First-principles data

Q: What does r2SCAN+rVV10 give for a freestanding HfO₂ membrane with (101) faces and 5 cation layers, derived from the tetragonal P42/nmc polymorph (each surface loses 2 O per 45 Å² cell and gains 2 F per O lost, hkl referred to a 3.6 × 3.6 × 5.2 Å cell) (remark: not checked against measurements)?
A: The parent-crystal ΔE vs. bulk monoclinic (P21/c) is 127.8 meV per cation.

Q: What does LDA on r2SCAN+rVV10 geometries give for a freestanding ZrO₂ membrane with (110) faces and 6 cation layers, derived from the tetragonal P42/nmc polymorph (each surface loses 2 O per 26 Å² cell and gains 2 F per O lost, hkl referred to a 3.6 × 3.6 × 5.2 Å cell) (remark: not checked against measurements)?
A: The parent-crystal ΔE vs. bulk monoclinic (P21/c) is 54.7 meV per cation.